Computed values

Within r2SCAN, Sc2Si3Ge [R-3m] (on the lattice of Sc2Al3Ge) is found to have an isotropically averaged Drude plasma energy of 5.901 eV, an in-plane Drude plasma frequency of 5.949 eV, a free-carrier plasma energy in the c direction of 5.804 eV, a direction-averaged resistivity scaling figure of merit (ρ_0λ) of 7.270 10⁻¹⁶ Ω m², a (ρλ)_ab of 7.302 10⁻¹⁶ Ω m² and a ρλ product along [001] of 7.206 10⁻¹⁶ Ω m².
Within r2SCAN+SOC, TaRu3Ga2 [#123] (remark: doubtful) is found to have a DOS within ~0.2 eV of E_F of 0.317 states/eV per atom.